Formula & System & Method & Remark & Result \\
\hline
thermal ALD of RuSi on Ru/Si-terminated CsCl-type RuSi(110) from Ru(EtCp)2, then SiH3CH3 & doses: 10 Pa for 2 s then 100 Pa for 10 s, with 5 s purges & a mean-field microkinetic model on RPBE//rev-vdW-DF2 (worse than guessing on published processes) & this model missed its lab check; growth from the precursor alone may be false; the model has no sink for the precursor's carbon, so any that stays limits growth; no growth of RuSi, with solid C favoured; that may be false, as this functional puts deposition too far uphill & net growth per cycle (GPC) of Ru at 100 °C 0.00 atoms/nm²; net growth per cycle (GPC) of Si at 100 °C 0.00 atoms/nm²; net growth per cycle (GPC) of Ru at 300 °C 0.00 atoms/nm²; net growth per cycle (GPC) of Si at 300 °C 0.00 atoms/nm²; net growth per cycle (GPC) of Ru at 400 °C 0.00 atoms/nm²; net growth per cycle (GPC) of Si at 400 °C 0.00 atoms/nm² \\
thermal atomic layer deposition of Ru on Ru(0001) using RuCp2 and NH$_3$ & doses: 10 Pa for 2 s then 100 Pa for 10 s, with 5 s purges & a mean-field microkinetic model on r²SCAN+rVV10//rev-vdW-DF2 (worse than guessing on published processes) & this model missed its lab check; the model has no sink for the precursor's carbon, so any that stays limits growth; no growth of Ru, with solid C favoured; that may be false, as this functional puts deposition too far uphill & net growth per cycle (GPC) of Ru at 100 °C 0.00 atoms/nm²; net growth per cycle (GPC) of Ru at 200 °C 0.00 atoms/nm²; net growth per cycle (GPC) of Ru at 300 °C 0.00 atoms/nm²; net growth per cycle (GPC) of Ru at 400 °C 0.00 atoms/nm² \\